clean Ru(0001), Cl atom (in C10H10ClHf; bonded to Hf, and to Ru of the surface) of reacted HfCp2Cl2 (split into C10H10ClHf (on Ru) and Cl (on Ru)), surface concentration Γ = 0.99 nm⁻² | r2SCAN+rVV10 (remark: other products may be lower) | bond length Cl-Hf 2.51 Å | bond length Cl-Ru (to the surface) 2.46 Å | height above the adsorbate-free surface's top heavy atom 2.4 Å
OH-terminated m-HfO2(-111) (terminal OH: 2.3 nm⁻², bridging OH: 2.3 nm⁻²), Cl atom (in Cl3Hf; bonded to Hf) of the adsorbed product of the step O-H* + HfCl4 → O-HfCl3* + HCl, surface concentration Γ = 0.76 nm⁻² | r2SCAN+rVV10 (remark: the product may have lower forms) | bond length Cl-Hf 2.35 Å | height above the adsorbate-free surface's top heavy atom 2.6 Å
zinc-blende ZnS(110), with one H2S for each top Zn, a third of them split into SH and H, Cl atom (in Cl3Hf; bonded to Hf; one of 3 alike) of the adsorbed product of the step S-H* + HfCl4 → S-HfCl3* + HCl, surface concentration Γ = 0.82 nm⁻² | r2SCAN+rVV10 (remark: the surface is metastable, as it has a lower form; the product may have lower forms) | bond length Cl-Hf 2.35 Å | height above the adsorbate-free surface's top heavy atom 1.7 Å
bare monoclinic ZrO2(-111), Cl atom (bonded to Hf, and to Zr of the surface; one of 2 alike) of intact adsorbed HfCl4, coverage 0.75 per nm² | r2SCAN+rVV10 (remark: partly dissociated, with a bond stretched by over 18%) | bond length Cl-Hf 2.53 Å | bond length Cl-Zr (to the surface) 2.80 Å | height above the adsorbate-free surface's top heavy atom 1.7 Å
Si(100)-(2×1), with one F on each dimer atom, Cl atom (in Cl3Hf; bonded to Hf; one of 3 alike) of reacted HfCl4 (split into Cl3FHf (with F from the slab, on F) and Cl (on Si)), coverage 0.85 per nm² | r2SCAN+rVV10 (remark: other products may be lower) | bond length Cl-Hf 2.31 Å | height above the adsorbate-free surface's top heavy atom 2.7 Å
bare rutile TiO2(110), Cl atom (in Cl3Hf; bonded to Hf) of the adsorbed product of the step HfCl4 → HfCl3* + Cl*, coverage 0.87 per nm² | r2SCAN+rVV10 (remark: the product may have lower forms) | bond length Cl-Hf 2.32 Å | height above the adsorbate-free surface's top heavy atom 3.2 Å
bare Pt(111), Cl atom (in Cl3Hf; bonded to Hf, and to Pt of the surface) of the adsorbed product of the step HfCl4 → HfCl3* + Cl*, coverage 0.94 per nm² | r2SCAN+rVV10 (remark: the program warned about the relaxation's electronic state; the product may have lower forms) | bond length Cl-Hf 2.44 Å | bond length Cl-Pt (to the surface) 2.64 Å | height above the adsorbate-free surface's top heavy atom 2.6 Å
β-Si3N4(0001) with 6.0 NH2 and 6.0 NH per nm², Cl atom (in Cl3Hf; bonded to Hf; accepting an H bond from N; one of 2 alike) of the adsorbed product of the step N-H* + HfCl4 → N-HfCl3* + HCl, coverage 0.67 per nm² | r2SCAN+rVV10 (remark: the product may have lower forms) | bond length Cl-Hf 2.52 Å | hydrogen-bond length from H to its acceptor (accepted from N) 2.30 Å | height above the adsorbate-free surface's top heavy atom 2.3 Å
bare CoSi2(111), ending in a Si-Co-Si trilayer, Cl atom (bonded to Hf; one of 2 alike) of intact adsorbed HfCl4, coverage 0.91 per nm² | r2SCAN+rVV10 (remark: at best metastable, as a reacted form is lower) | bond length Cl-Hf 2.34 Å | height above the adsorbate-free surface's top heavy atom 3.2 Å
am-SiO2 with a surface concentration of 4.1 Si-CH3 moieties per nm², Cl atom (in Cl3Hf; bonded to Hf; one of 3 alike) of reacted HfCl4 (split into Cl3Hf (on O) and Cl (on Si)), surface concentration Γ = 0.69 nm⁻² | r2SCAN+rVV10 (remark: one small patch, and a learned potential made the glass; other products may be lower) | bond length Cl-Hf 2.33 Å | height above the adsorbate-free surface's top heavy atom 2.1 Å
(OH + H)/AlN(10-10) (one Al-OH bond per top Al, one N-H bond per top N), Cl atom (in Cl3Hf; bonded to Hf; one of 3 alike) of the adsorbed product of the step O-H* + HfCl4 → O-HfCl3* + HCl, surface concentration Γ = 1.08 nm⁻² | r2SCAN+rVV10 (remark: the surface is metastable, as it has a lower form; the product may have lower forms) | bond length Cl-Hf 2.38 Å | height above the adsorbate-free surface's top heavy atom 2.0 Å
bare a-Al2O3, Cl atom (in Cl3Hf; bonded to Hf, and to Al of the surface) of reacted HfCl4 (split into Cl3Hf (on Al and O) and Cl (on Al)), surface concentration Γ = 0.90 nm⁻² | r2SCAN+rVV10 (remark: one small patch, and a learned potential made the glass; other products may be lower) | bond length Cl-Hf 2.51 Å | bond length Cl-Al (to the surface) 2.30 Å | height above the adsorbate-free surface's top heavy atom 1.9 Å
pristine TiN (100) facet, Cl atom (in Cl3Hf; bonded to Hf, and to Ti of the surface; one of 3 alike) of the adsorbed product of the step HfCl4 → HfCl3* + Cl*, surface concentration Γ = 0.86 nm⁻² | r2SCAN+rVV10 (remark: the program warned about the relaxation's electronic state; the product may have lower forms) | bond length Cl-Hf 2.36 Å | bond length Cl-Ti (to the surface) 2.64 Å | height above the adsorbate-free surface's top heavy atom 2.6 Å
hydroxylated wurtzite ZnO(0001) (5.6 bridging OH/nm²), Cl atom (in Cl3Hf; bonded to Hf, and to Zn of the surface; one of 2 alike) of the adsorbed product of the step O-H* + HfCl4 → O-HfCl3* + HCl, surface concentration Γ = 0.92 nm⁻² | r2SCAN+rVV10 (remark: the slab has an unscreened polarization field; the product may have lower forms) | bond length Cl-Hf 2.61 Å | bond length Cl-Zn (to the surface) 2.36 Å | height above the adsorbate-free surface's top heavy atom 1.1 Å